DFT results

1. dissociation of Sc(CH3C(CH2)CH3)Br2* into ScBr2* and CH3C(CH2)CH3* on Al/Sc-terminated Al3Sc(111): rev-vdW-DF2 transition-state Sc–C bond length for the bond being broken 3.37 Å, ν‡ (magnitude of the imaginary frequency, fixed slab) 30 cm^-1, Bader charge on the adsorbate in the transition state (net) -0.96 e, zero-point energy correction to the forward activation energy -0.07 eV